Calculated properties

compound	case	method	remark	result
bare α-quartz SiO2(0001), closed by siloxane bridges	reaction HfCl4 → HfCl3* + Cl* (dissociative adsorption), 1.44 nm² surface cell	HSE06-D3(BJ)//r2SCAN+rVV10	r2SCAN+rVV10 missed its lab check on barriers; a lower path may exist; may be largely strain; the saddle may be that of another motion	activation barrier (from the adsorbed state) 3.99 eV; transition-state energy (relative to the separated reactants) 3.43 eV; reverse barrier 0.55 eV; overall barrier (largest rise from any state to a later one) 3.99 eV
Cl-terminated Si(100)-(2×1), one Cl per dimer atom	etch step (*Si)2(*SiCl)GeCl + HCl(g) → (*Si)2GeCl2 + *SiHCl (HCl breaking the Ge-Si dimer bond; Ge in place of the reacting Si atom), 1.18 nm² surface cell	r2SCAN+rVV10	this method missed its lab check on barriers; a lower path may exist	activation barrier (from the adsorbed state) 1.96 eV; transition-state energy (relative to the separated reactants) 1.78 eV; reverse barrier 1.50 eV